DFT results

With LAK on r2SCAN geometries, we obtain for an In atom (neighbours O at 2.08, 2.08, 2.10, 2.18 and 2.34 Å; nearest metal Zn at 3.13 Å; 4.15 Å from the defect) at an O vacancy holding one H (charge 0; as H on metal; the missing O was bonded to 2 In and 2 Zn; nearest metals Zn at 1.8 Å, In at 2.1 Å, Zn at 2.5 Å, In at 2.5 Å and Zn at 3.7 Å) in amorphous In-Ga-Zn oxide (In:Ga:Zn = 3:1:1) (remark: not checked against measurements; a learned potential made the glass; it may ionize in a larger cell; the isotropic part lacks core polarization; this form is never the stable one in HSE06) an isotropic ¹¹⁵In hyperfine coupling of 110 MHz, a principal ¹¹⁵In hyperfine value (smallest in size) of 108 MHz, a principal ¹¹⁵In hyperfine value (middle in size) of 108 MHz and a principal ¹¹⁵In hyperfine value (largest in size) of 113 MHz.